Simulation summary

r2SCAN on r2SCAN+rVV10 geometries gives a Si atom (in Cl2HSi; bonded to H and 2 Cl, and to N of the surface) of reacted SiHCl3 (split into Cl2HSi (on Al and N) and Cl (on Al)) on bare AlN(10-10) surface (at a coverage of 1.08/nm²) (remark: other products may be lower) a Bader charge of Si (ground state) of 2.81 e, a Bader charge of Si (with the core hole, counting its charge) of 2.23 e and an adsorbate's gain of Bader electrons with the core hole (which overstates the charge transfer) of 0.44.